Computed values

| Crystal | Symmetry | System | Theory | Result |
|---|---|---|---|---|
| hexagonal SnAl₂CdO₆ | P6̄m2 | - | DFT-PBEsol | mean density of states in a window of roughly ±0.2 eV centred on E_F 0.111 states/eV per atom |
| rhombohedral NiAgAsCl | R3m | on the lattice of AgNiPCl | DFT-PBEsol | mean density of states in a window of roughly ±0.2 eV centred on E_F 0.607 states/eV per atom; average v_F 3.008 10⁵ m/s |